Calculated properties

Sr2MgRhZn6 intermetallic in R-3m, #166; DFT-r2SCAN; ρ × λ (worst axis) 35.6 ×10⁻¹⁶ Ω m²
zirconium ruthenium arsenide (Zr4Ru7As6) in Im-3m, #229; DFT-r2SCAN; DOS(EF) 0.48 per eV per atom